With rev-vdW-DF2, we obtain for SnGeSSe [Pmc21, no. 26] (+1.5% uniaxial strain along [001], other dimensions held) an average nearest-neighbour interatomic distance of 2.535 Å, a smallest first-neighbour distance of tin of 2.696 Å and a longest Sn–neighbour distance in the first coordination sphere of 2.855 Å.

Calculations on MgHf2O5 [Cmcm, no. 63] (at 5 GPa) with mBJ yield a theoretical smallest valence-to-conduction band gap at the same k-point of 6.808 eV.

Calculations on a freestanding sheet of copper dichloride (CuCl2) (+2% biaxial strain in its plane) with DFT (r2SCAN) yield an E_vac − E_CBM of 6.35 eV.

Calculations on Ru4Ge3C [R3, no. 146] (+1.5% uniaxial strain along [0001], other dimensions held) with HSE06@PBE (remark: doubtful: the step to a band edge, which was taken from another method's bands, may not hold here) yield a theoretical energy gap of 0.42 eV.

With TPSS, we obtain for a freestanding sheet of diantimony triselenide (Sb2Se3) a theoretical smallest valence-to-conduction band gap at the same k-point of 0.927 eV.

Calculations on LaYAl2O6 [I-42m, no. 121] (+0.8% uniaxial strain along [100]) with PET-OMat-S (machine-learned potential) yield an elastic strain energy of 0.602 meV atom⁻¹ and an axial stress under uniaxial loading (tensile positive) of 2.197 GPa.

With DFT (r2SCAN), we obtain for CoRuNiSi6 [P3m1, no. 156] a ΔE_f of -0.36 eV per atom.

With DFT (PBE), we obtain for delta-tungsten mononitride [P-6m2, no. 187] (+0.75% uniaxial strain along [11-20]) a mean strain normal to the load axis of -0.187 %.